LAK gives a Ni-on-Cu substitution in AgCuS [No. 63] (substituted fraction x = 1/8) a cell spin magnetic moment of 0.998 μ_B and a maximum atom-resolved spin moment of 0.823 μ_B.

PBEsol predicts that a Sb-on-Ge substitution in SnGe2SiO8 [No. 5] (substituted fraction x = 1/4) has a cell spin magnetic moment of 1 μ_B and a maximum atom-resolved spin moment of 0.217 μ_B.

PBEsol predicts that a H-on-O substitution in ZnCr2O4 [No. 141] (substituted fraction x = 1/16) has a cell spin magnetic moment of 1 μ_B and a maximum atom-resolved spin moment of 3.333 μ_B.

AM05 predicts that a P-on-S substitution in CaBe2CS [No. 156] (at a (0001) biaxial strain of +1.2% (ordered structure's axes), site fraction 1/6) (remark: doubtful) has a cell spin magnetic moment of 0.000 μ_B and a maximum atom-resolved spin moment of 0.000 μ_B.